Calculated properties

ScSi (Pnma), (0 0 1) facet, 5.3 Å film
functional: r²SCAN
surface energy: 1.83 J/m²